DFT results

ZrTi$_{2}$N$_{4}$ (Cmcm, No. 63), n-type carriers | r²SCAN with spin–orbit coupling (remark: The undoped crystal's own electrons and holes change the coefficient by 10 μV/K or more up to 10²⁰ per cm³ at 300 K, up to 10²¹ at 600 K and up to 10²¹ at 900 K, and the second set's often at heavier doping and lower temperature too. Those values, of which some even have their sign reversed, hang on the overlap, and on giving electrons and holes the same relaxation time. r2SCAN can close a real gap. HSE06 gives these bands no gap) | thermopower S with 1e+20 carriers/cm³ at room temperature: 1 μV/K
La$_{5}$In$_{2}$Si$_{2}$ (Cmce, No. 64) | DFT-r2SCAN | In-site V$_{zz}$: 11.5 ×10²¹ V/m² | η of the EFG at In: 0.34 | absolute value of eQV_zz/h at the indium nucleus: 214 MHz | max. NQR freq. (In): 35.4 MHz | Si-site V$_{zz}$: 2.37 ×10²¹ V/m² | η of the EFG at Si: 0.02
La$_{11}$Pt$_{4}$In$_{9}$ (Cmmm, No. 65) | DFT-r2SCAN | Pt-site V$_{zz}$: 39.5 ×10²¹ V/m² | η of the EFG at Pt: 0.47
YIrSi2 (Immm), 193Ir Mössbauer spectrum | DFT-r2SCAN | Ir quadrupole splitting: -2.83 mm/s | Ir-site V$_{zz}$: -17.4 ×10²¹ V/m² | η of the EFG at Ir: 0.58
ordered Ba$_{0.75}$Sr$_{0.25}$O (Cmmm, No. 65), barium on the strontium site, at the chemical potential limit most favorable to the defect | r²SCAN with HSE06 band edges (remark: Its formation energy is below zero at every Fermi level, so either the crystal takes up this defect in bulk, or a competing phase that would limit it isn't listed) | defect formation energy of the +1 charge state for E$_{F}$ at the valence band edge: -0.41 eV | defect formation energy of the 0 charge state for E$_{F}$ at the valence band edge: -0.19 eV
manganite (manganese oxyhydroxide) | r²SCAN with spin–orbit coupling | m$_{L}$(Mn) with the spin axis along [1 0 −0.88]: -0.006 μ_B
CrMn$_{2}$Fe$_{5}$ (I4/mmm, No. 139) | r²SCAN with spin–orbit coupling | Cr orbital moment for magnetization along the c axis: -0.017 μ_B | Mn orbital moment for magnetization along the c axis: 0.009 μ_B | orbital moment μ$_{L}$ of Cr for spins parallel to the a axis: -0.018 μ_B | orbital moment μ$_{L}$ of Mn for spins parallel to the a axis: 0.006 μ_B
FrYHgSe$_{3}$ (Cmcm, No. 63) | r²SCAN+rVV10 | absolute value of eQV_zz/h at the mercury nucleus: 175 MHz | max. NQR freq. (Hg): 88.4 MHz